Computed values

| Crystal | Symmetry | Method | Result |
|---|---|---|---|
| TmOsB2 | Pnma | r2SCAN meta-GGA | Tm 5d electron count per atom (filled states) 2.2; occupied Tm 5d band center relative to the Fermi level -3.25 eV; Os 5d electron count per atom (filled states) 6.8; occupied Os 5d band center relative to the Fermi level -3.30 eV; B 2p electron count per atom (filled states) 2.5; occupied B 2p band center relative to the Fermi level -4.47 eV |
| orthorhombic Ta₅Al₃ | Cmmm | r2SCAN meta-GGA | ε1 at 633 nm 3.3; optical dielectric constant (imaginary part, 633 nm) 26 |
| Mn2Fe4GeSi | R-3m | r2SCAN meta-GGA | highest spin moment in any atom-centred sphere 2.84 Bohr magnetons |
| NpPS4 | I41/acd | r2SCAN meta-GGA | bulk elastic modulus 39 GPa |
| monoclinic KLiSi₂O₅ | P2₁ | HSE06 hybrid DFT | computed direct band gap 6.71 eV; computed band gap with SOC 6.64 eV |
| tetragonal ordered Hf₀.₅Zr₁.₅Ag | P4mm | r2SCAN meta-GGA | plasma frequency 3.54 eV; root-mean-square Fermi velocity 4.66 ×10⁵ m/s; ρλ 19.6 ×10⁻¹⁶ Ω m²; plasma frequency along the direction where it is lowest 3.51 eV; max. plasma freq. 3.60 eV; ρλ product along the best axis 19.4 ×10⁻¹⁶ Ω m² |
| trigonal CoRe₂O₈ | P3̄m1 | r2SCAN+U+rVV10 | Weiss temperature 15 K |
| tetragonal SrMg₄In₈ | I4/mmm | r2SCAN meta-GGA | Bader partial charge averaged over Sr sites 1.37 e; Bader partial charge averaged over Mg sites 1.43 e; Bader partial charge averaged over In sites -0.89 e |
| orthorhombic Mo₂CrSi₆ | C222 | r2SCAN meta-GGA | average electron effective mass 0.63 m₀ |
| tetragonal Fr₂SbCl₅ | I4mm | r2SCAN+rVV10 | EFG tensor eigenvalue Vzz for Fr 9.99 ×10²¹ V/m²; EFG asymmetry parameter η at the Fr site 0.06; EFG tensor eigenvalue Vzz for Sb -17.2 ×10²¹ V/m²; EFG asymmetry parameter η at the Sb site 0.00; abs(CQ) for Sb 225 MHz; highest NQR transition frequency for Sb 67.6 MHz |
| Cs3Pm3PaS8 | R-3m | r2SCAN+rVV10 | total magnetic moment μ_tot excluding 4f electrons 1 μB per formula unit; magnetization excluding 4f moments 0.024 T |
| trigonal SrGaGe | P3m1 | r2SCAN meta-GGA | (ρλ)_max (worst transport axis) 22.5 ×10⁻¹⁶ Ω m² |
| triclinic CoNi₇Pt₄ | P1̄ | r2SCAN meta-GGA | Co 3d electron count per atom (filled states) 7.6; occupied Co 3d band center relative to the Fermi level -2.88 eV; Ni 3d electron count per atom (filled states) 8.8; occupied Ni 3d band center relative to the Fermi level -2.18 eV; Pt 5d electron count per atom (filled states) 9.0; occupied Pt 5d band center relative to the Fermi level -3.90 eV |
| antiperovskite Ca₃BiN | - | r2SCAN meta-GGA | average QTAIM atomic volume of Ca 14.3 Å³; average QTAIM atomic volume of Bi 53.1 Å³; average QTAIM atomic volume of N 20.5 Å³ |
| Co2CuSi2 | P4/mbm | r2SCAN meta-GGA | Co–Si nearest-neighbor distance 2.30 angstrom; Cu–Si nearest-neighbor distance 2.50 angstrom |
| Ni9SiSb2 | P4/mmm | r2SCAN meta-GGA | (ρλ)_max (worst transport axis) 20.9 ×10⁻¹⁶ Ω m² |